Formula  System  Theory  Remark  Result
amorphous SiO2 surface bearing 4.1 OH groups per nm²  reaction O-H* + Hf(MeCp)2Me2 → O-Hf(MeCp)2Me* + CH4 (Hf(MeCp)2Me2 = dimethylbis(methylcyclopentadienyl)hafnium) at a full inhibitor layer of acetic acid (bound by AcOH + OH* → C2H3O2* + H2O; 3.4 per nm²), less one molecule per cell,, 1.45 nm² periodic slab, gas held at 10 Pa  transition-state theory on ωB97M-V//r²SCAN+rVV10  not checked against measurements; an unconfirmed saddle; one patch of a glass that a learned potential made; the slab has a lower form; with estimated vibrations  Arrhenius activation energy of the reaction from the adsorbed state (250 °C) 0.71 eV; log10 of the rate constant of the reaction from the adsorbed state in s⁻¹ (250 °C) 4.4; log10 of the reverse rate constant in s⁻¹ (250 °C) -12.3; log10 of the reaction probability per collision (250 °C) -6.5
Cu2O(100) with 5.6 bridging OH per nm² (a model of copper's native oxide)  reaction C2H5O* + H2 → EtOH + H* at a full inhibitor layer of ethanol (bound by EtOH + OH* → C2H5O* + H2O; 5.6 per nm²), 1.43 nm² cell, gas at 10 Pa  transition-state theory on HSE06-D3(BJ)//r²SCAN+rVV10  r2SCAN+rVV10 missed its lab check on layers' densities and losses  Arrhenius activation energy of the reaction from the adsorbed state (250 °C) 1.17 eV; log10 of the rate constant of the reaction from the adsorbed state in s⁻¹ (250 °C) -1.9; log10 of the reverse rate constant in s⁻¹ (250 °C) 8.6; log10 of the reaction probability per collision (250 °C) -13.8
clean Co(0001) surface  reaction Mo(C6H6)2 → C12H11Mo* + H* (by C-H scission), 0.84 nm² periodic slab, gas held at 10 Pa  transition-state theory on r²SCAN+rVV10  this method missed its lab check on sticking probabilities; a higher saddle may lie on the way; crowded by its periodic images; the adsorbed molecule has a nearly broken bond  Arrhenius activation energy of the reaction from the adsorbed state (250 °C) 0.52 eV; log10 of the prefactor of the reaction from the adsorbed state in s⁻¹ (250 °C) 12.4; log10 of the rate constant of the reaction from the adsorbed state in s⁻¹ (250 °C) 7.4
amorphous Al2O3 surface bearing 7.2 OH groups per nm²  reaction [CH3S]* + MoCl5 → Cl* + [CH3S]MoCl4 at a full inhibitor layer of methanethiol (bound by MeSH + OH* → CH3S* + H2O; 4.5 per nm²), less one molecule per cell,, 1.11 nm² periodic slab, gas held at 10 Pa  transition-state theory on HSE06-D3(BJ)//r²SCAN+rVV10  not checked against measurements; an unconfirmed saddle; one patch of a glass that a learned potential made; the slab has a lower form; with estimated vibrations  Arrhenius activation energy of the reaction from the adsorbed state (400 °C) 0.48 eV; log10 of the rate constant of the reaction from the adsorbed state in s⁻¹ (400 °C) 9.6; log10 of the reverse rate constant in s⁻¹ (400 °C) 9.5; log10 of the reaction probability per collision (400 °C) 0.0
clean Ru(0001) surface  reaction CH3O3S* + H2 → MeSO3H + H* at a full inhibitor layer of methanesulfonic acid (bound by MeSO3H → CH3SO3* + ½ H2; 5.7 per nm²), 1.57 nm² periodic slab, gas held at 10 Pa  transition-state theory on r²SCAN+rVV10  this method missed its lab check on layers' densities and losses; a higher saddle may lie on the way; the reference surface relaxed to a lower form  Arrhenius activation energy of the reaction from the adsorbed state (250 °C) 1.49 eV; log10 of the prefactor of the reaction from the adsorbed state in s⁻¹ (250 °C) 12.9; log10 of the rate constant of the reaction from the adsorbed state in s⁻¹ (250 °C) -1.4; log10 of the reverse rate constant in s⁻¹ (250 °C) 12.7; log10 of the reaction probability per collision (250 °C) -16.8
clean TiN(100)  reaction [C4H3S]* + Ru(tmm)(CO)3 → [C4H3S]Ru(tmm)(CO)2* + CO (Ru(tmm)(CO)3 = tricarbonyl(trimethylenemethane)ruthenium) at a full inhibitor layer of thiophene (bound by thiophene → C4H3S* + ½ H2; 3.9 per nm²), 1.78 nm² periodic slab, gas held at 10 Pa  transition-state theory on r²SCAN+rVV10  not checked against measurements; with estimated vibrations  Arrhenius activation energy of the reaction from the adsorbed state (250 °C) 1.93 eV; log10 of the prefactor of the reaction from the adsorbed state in s⁻¹ (250 °C) 13.1; log10 of the rate constant of the reaction from the adsorbed state in s⁻¹ (250 °C) -5.5; log10 of the reverse rate constant in s⁻¹ (250 °C) 8.8; log10 of the reaction probability per collision (250 °C) -16.9
amorphous Si3N4 with 4.3 NH2 and 4.3 NH per 100 Å² of surface  reaction [C5H7O2]* + Mo(PhEt)2 → [C5H7O2]Mo(PhEt)* + PhEt (Mo(PhEt)2 = bis(ethylbenzene)molybdenum) at a full inhibitor layer of acetylacetone (enol) (bound by Hacac + NH2* → C5H7O2* + NH3; 3.4 per nm²), 1.16 nm² periodic slab, gas held at 10 Pa  transition-state theory on HSE06-D3(BJ)//r²SCAN+rVV10  not checked against measurements; from a constrained structure, not a true saddle; its edge-sharing tetrahedra may be unusually reactive; one patch of a glass that a learned potential made; the products lie above the transition state; the slab has a lower form; with estimated vibrations  Arrhenius activation energy of the reaction from the adsorbed state (250 °C) 2.12 eV; log10 of the rate constant of the reaction from the adsorbed state in s⁻¹ (250 °C) -8.8; log10 of the reaction probability per collision (250 °C) -20.3
bare W(110)  reaction [C2H3O2]* + Mo(C6H6)2 → [C2H3O2]Mo(C6H6)* + C6H6 at a full inhibitor layer of acetic acid (bound by AcOH → C2H3O2* + ½ H2; 7.4 per nm²), less one molecule per cell,, 1.48 nm² cell, gas at 10 Pa  transition-state theory on r²SCAN+rVV10  not checked against measurements; a lower path may exist; from a constrained structure, not a true saddle; the top may be a constrained point on the way into the layer; the true top may be higher; with estimated vibrations  Arrhenius activation energy of the reaction from the adsorbed state (250 °C) 2.74 eV; log10 of the prefactor of the reaction from the adsorbed state in s⁻¹ (250 °C) 11.9; log10 of the rate constant of the reaction from the adsorbed state in s⁻¹ (250 °C) -14.5
amorphous HfO2 surface bearing 6.7 OH groups per nm²  reaction C4H9S* + H2 → BuSH + H* at a full inhibitor layer of butanethiol (bound by BuSH + OH* → C4H9S* + H2O; 3.3 per nm²), 1.19 nm² periodic slab, gas held at 10 Pa  transition-state theory on ωB97M-V//r²SCAN+rVV10  r2SCAN+rVV10 missed its lab check on layers' densities and losses; one patch of a glass that a learned potential made  Arrhenius activation energy of the reaction from the adsorbed state (250 °C) 1.87 eV; log10 of the rate constant of the reaction from the adsorbed state in s⁻¹ (250 °C) -7.5; log10 of the reverse rate constant in s⁻¹ (250 °C) 11.7; log10 of the reaction probability per collision (250 °C) -20.6
amorphous TiO2 surface bearing 4.1 OH groups per nm²  reaction O-H* + Ru(acac)3 → O-Ru(acac)2* + Hacac (Ru(acac)3 = tris(acetylacetonato)ruthenium), 1.46 nm² periodic slab, gas held at 10 Pa  transition-state theory on HSE06-D3(BJ)//r²SCAN+rVV10  r2SCAN+rVV10 missed its lab check on sticking probabilities; a lower, reacted state exists; one patch of a glass that a learned potential made; the saddle covers only part of the step  Arrhenius activation energy of the reaction from the adsorbed state (250 °C) 1.29 eV; log10 of the rate constant of the reaction from the adsorbed state in s⁻¹ (250 °C) -0.1; log10 of the reverse rate constant in s⁻¹ (250 °C) 2.7; log10 of the reaction probability per collision (250 °C) -5.3
amorphous WO3 surface bearing 4.1 OH groups per square nanometer, a model of the native oxide on W metal  reaction O-H* + Ru(tmm)(CO)3 → O-Ru(CO)3(tmm·H)* (Ru(tmm)(CO)3 = tricarbonyl(trimethylenemethane)ruthenium) at a full inhibitor layer of (dimethylamino)trimethylsilane (bound by SiMe3(NMe2) + H* → SiC3H9* + C2H7N; 2.7 per nm²), 1.46 nm² periodic slab, gas held at 10 Pa  transition-state theory on r²SCAN+rVV10  not checked against measurements; a higher saddle may lie on the way; one patch of a glass that a learned potential made; with estimated vibrations  Arrhenius activation energy of the reaction from the adsorbed state (250 °C) 2.79 eV; log10 of the prefactor of the reaction from the adsorbed state in s⁻¹ (250 °C) 13.0; log10 of the rate constant of the reaction from the adsorbed state in s⁻¹ (250 °C) -13.8; log10 of the reverse rate constant in s⁻¹ (250 °C) 12.0; log10 of the forward rate per site in s⁻¹, ignoring the reverse reaction (250 °C) -23.7
GaN(0001) with θ(OH) = 0.75 and θ(H2O) = 0.25 per top-layer Ga atom  reaction OH* + BuSH → SBu* + H2O (BuSH = butanethiol), 1.05 nm² periodic slab, gas held at 10 Pa  transition-state theory on ωB97M-V//r²SCAN+rVV10  r2SCAN+rVV10 missed its lab check on sticking probabilities; a lower path may exist; other bonds change too; the polar slab has an unscreened field; the slab has a lower form  Arrhenius activation energy of the reaction from the adsorbed state (250 °C) 1.28 eV; log10 of the rate constant of the reaction from the adsorbed state in s⁻¹ (250 °C) -1.8; log10 of the reverse rate constant in s⁻¹ (250 °C) 0.8; log10 of the reaction probability per collision (250 °C) -14.3
clean Cu(111) surface  reaction [C4H10N]* + Hf(NMe2)4 → NMe2* + [C4H10N]Hf(NMe2)3 (Hf(NMe2)4 = tetrakis(dimethylamido)hafnium) at a full inhibitor layer of butylamine (bound by BuNH2 → C4H10N* + ½ H2; 6.1 per nm²), 1.48 nm² periodic slab, gas held at 10 Pa  transition-state theory on optB88-vdW//r²SCAN+rVV10  not checked against measurements; a surface atom is drawn up, over an unknown barrier; an inhibitor lifts off the surface, over an unknown barrier; from a constrained structure, not a true saddle; includes a rearrangement of the surface; the top may be a constrained point on the way into the layer; with estimated vibrations  Arrhenius activation energy of the reaction from the adsorbed state (250 °C) 2.91 eV; log10 of the rate constant of the reaction from the adsorbed state in s⁻¹ (250 °C) -18.1; log10 of the reaction probability per collision (250 °C) -32.0
clean Mo(110) surface  reaction Mo(C6H6)2 → C12H11Mo* + H* (by C-H scission) at a full inhibitor layer of aniline (bound by aniline → C6H6N* + ½ H2; 2.6 per nm²), 1.54 nm² periodic slab, gas held at 10 Pa  transition-state theory on optB88-vdW//r²SCAN+rVV10  not checked against measurements; an unconfirmed saddle; the inhibitors move aside, over an unknown barrier; with estimated vibrations  Arrhenius activation energy of the reaction from the adsorbed state (250 °C) 1.46 eV; log10 of the rate constant of the reaction from the adsorbed state in s⁻¹ (250 °C) -2.3; log10 of the reverse rate constant in s⁻¹ (250 °C) 11.4
(2×1)-reconstructed Si(100) with each dimer capped by one OH and one H (OH groups all on the same side of the row)  reaction O-H* + SiMe3(NMe2) → O-SiMe3* + HNMe2 (SiMe3(NMe2) = (dimethylamino)trimethylsilane), 1.18 nm² periodic slab, gas held at 10 Pa  transition-state theory on HSE06-D3(BJ)//r²SCAN+rVV10  r2SCAN+rVV10 missed its lab check on sticking probabilities  Arrhenius activation energy of the reaction from the adsorbed state (250 °C) 0.67 eV; log10 of the rate constant of the reaction from the adsorbed state in s⁻¹ (250 °C) 4.9; log10 of the reverse rate constant in s⁻¹ (250 °C) -1.5; log10 of the reaction probability per collision (250 °C) -5.7
bare (001) face of TiSi2 in the C54 structure (Strukturbericht notation)  reaction Hf(OtBu)4 → C16H35HfO4* + H* (by C-H scission; Hf(OtBu)4 = tetrakis(tert-butoxo)hafnium), 1.57 nm² periodic slab, gas held at 10 Pa  transition-state theory on optB88-vdW//r²SCAN+rVV10  r2SCAN+rVV10 missed its lab check on sticking probabilities; the slab has a lower form; with estimated vibrations  Arrhenius activation energy of the reaction from the adsorbed state (250 °C) 0.75 eV; log10 of the rate constant of the reaction from the adsorbed state in s⁻¹ (250 °C) 5.0; log10 of the reverse rate constant in s⁻¹ (250 °C) 9.6; log10 of the reaction probability per collision (250 °C) 0.0